Computed values

crystal	case	functional	remark	lower limit of log10 of the uptake rate on TiN(100) over that on SiO2 (250 °C)	lower limit of log10 of the uptake rate on TiN(100) over that on SiO2 (350 °C)	upper limit of log10 of the uptake rate on TiN(100) over that on SiO2 (250 °C)	upper limit of log10 of the uptake rate on TiN(100) over that on SiO2 (350 °C)
bare TiN(100) vs. amorphous SiO₂ (4.1 OH nm⁻²)	initial uptake of tricarbonyl(cycloheptatriene)molybdenum after the inhibitor butanethiol (100 Pa; a full layer wherever it stays), precursor at 10 Pa	transition-state theory on r²SCAN+rVV10 (no better than guessing on published processes)	this method missed its lab check on sticking probabilities; first steps on ideal surfaces, not a film's selectivity; one patch of a glass that a learned potential made; the limits are for a further step that takes 1 s or no time; the slab has a lower form; this approach missed its lab check on selectivity; uptake on SiO2 may be too low; uptake on TiN(100) may be too low	-47.5	-40.2	-44.8	-35.8